Simulation summary

α-cristobalite SiO2(101) with 4.9 single silanols per nm², band of the Si-O stretch of OH bonded to Hf and Si (one mode per cell) at the reacting site after the step O-HfI3* + H → O-HfI2* + HI (earlier: HfI4 binds at O-H and loses I as HI), 1.6 nm² cell | DFT-PBEsol (remark: the product may have lower forms) | d_avg of the bonds involved in the stretching mode 1.694 Å